{"formula": "Ti6CuAlGa", "sg": "P-6", "xc": "PBEsol", "formation energy [eV per atom]": -0.24}
{"formula": "ZnAs2", "sg": "P21/c", "case": "Mn substituting for Zn (site 1 of 2), 1 in 8", "xc": "r²SCAN", "net spin moment of the cell [μB]": 5, "largest spin moment on one atom [μB]": 4.217}
{"formula": "(100) Ir1 Si3 Y1 surface", "sg": "I4mm, tetragonal", "case": "film thickness 6.2 Å", "xc": "HSE12s", "density of states within about 0.2 eV of the Fermi level [states/eV per atom]": 0.280}
{"formula": "S8 Ta2 V1 W1", "sg": "Imm2, orthorhombic", "case": "neutral sulfur monovacancy (site 2 of 4), 24-atom simulation cell, with respect to the elemental phases", "xc": "PET-MAD-S 1.6 (machine-learned potential)", "remark": "doubtful: it includes the strain energy of another functional's geometry", "formation energy [eV]": 3.47}
{"formula": "(110) In1 Nb1 Ti2 surface", "sg": "P4/mmm, tetragonal", "case": "film thickness 9.4 Å", "xc": "MS1", "work function [eV]": 4.38}
{"formula": "Au1 Ga2", "sg": "I4/mmm, tetragonal", "case": "gallium-site cadmium, (001)-oriented, in-plane biaxial strain of -1%, 1 of 16 sites doped", "xc": "r²SCAN+D3(BJ)", "remark": "doubtful: it includes the strain energy of another functional's geometry", "substitution energy [eV]": 0.31}
{"formula": "Ru3 Ta5", "sg": "P4/mmm, tetragonal", "case": "tantalum-site scandium (site 3 of 3), site fraction 1/20", "xc": "r²SCAN", "density of states within about 0.4 eV of the Fermi level [states/eV per atom]": 0.830}
{"formula": "Ruddlesden-Popper Sr2TiO4", "sg": "I4/mmm", "case": "(100) surface, 3.9 Å film", "xc": "HISS", "electron affinity [eV]": 0.94}
{"formula": "(001) Cs1 Se2 V1 surface", "sg": "C2/c, monoclinic", "case": "film thickness 10.6 Å", "xc": "HSE06", "magnetic moment [μB per atom]": 0.38}
{"formula": "(111) Ca6 Mg2 N1 surface", "sg": "Fm-3m, cubic", "case": "film thickness 17.7 Å", "xc": "r²SCAN", "density of states within about 0.2 eV of the Fermi level [states/eV per atom]": 0.791}
{"formula": "(11-20) Mg1 O6 Ti3 surface", "sg": "R-3, rhombohedral", "case": "film thickness 5.2 Å", "xc": "HISS", "calculated band gap [eV]": 2.20}
{"formula": "Rb2PdCl3I", "sg": "Amm2", "xc": "r²SCAN-L", "electron effective mass [electron masses]": 1.05}
{"formula": "Cr2 Mo1 N4 W1", "sg": "P3m1, trigonal", "xc": "optB88-vdW", "remark": "doubtful: it includes the strain energy of another functional's geometry", "formation energy [eV per atom]": -0.58}
{"formula": "dihafnium silicide (Hf2Si)", "sg": "I4/mcm, tetragonal", "case": "(100)-oriented surface, film thickness 9.8 Å", "xc": "LDA", "work function [eV]": 2.76}
{"formula": "Cd5 Hg1 Se3 Te3", "sg": "P3m1, trigonal", "case": "neutral selenium monovacancy (site 2 of 3), supercell of 36 atoms", "xc": "HSE06", "calculated widest gap near the Fermi level [eV]": 0.686, "calculated gap between filled and empty levels [eV]": 0.686}
{"formula": "V2Ir9Cu", "sg": "P4/mmm", "case": "neutral Ir vacancy (site 4 of 4), 48-atom cell", "xc": "optB86b-vdW", "density of states within about 0.4 eV of the Fermi level [states/eV per atom]": 0.819}
{"formula": "Zr4NiZn3", "sg": "P4/mmm", "case": "(110) surface, 9.2 Å film", "xc": "r²SCAN", "work function [eV]": 4.03}
{"formula": "Mn2CoZn", "sg": "P4mm", "case": "(110) surface, 6.0 Å film", "xc": "HSE06", "calculated band gap [eV]": 0.00}
{"formula": "hexagonal chromium heminitride", "xc": "r²SCAN+rVV10", "density of states within about 0.4 eV of the Fermi level [states/eV per atom]": 1.017}
{"formula": "elemental ruthenium (Ru)", "case": "substitutional lutetium impurity, site fraction 1/36", "xc": "PBEsol", "substitution energy [eV]": 0.88}
{"formula": "scandium oxyiodide (ScOI)", "sg": "C2/m, monoclinic", "case": "two-dimensional structure, 2-layer", "xc": "rVV10", "cleavage energy [J/m²]": 0.30}
{"formula": "Hf1 Se1 Te1", "sg": "P3m1, trigonal", "case": "selenium-site arsenic (site 1 of 4), site fraction 1/16", "xc": "HSE06+D3(BJ)", "density of states within about 0.4 eV of the Fermi level [states/eV per atom]": 0.130}
{"formula": "Cu2 H1 P1 S4", "sg": "P1, triclinic", "xc": "PBEsol", "static dielectric constant": 10.8}
{"formula": "K1 Sc1 Te4", "sg": "P4/nbm, tetragonal", "xc": "WC", "remark": "doubtful: it includes the strain energy of another functional's geometry", "formation energy [eV per atom]": -0.82}